With r2SCAN+rVV10, we obtain for ZnHfN2 in P63mc a magnetization M of 0.00 μB per atom.
With HSE06, we obtain for Be2BCN in P63/mmc, no. 194 a formation enthalpy of -0.65 eV/atom.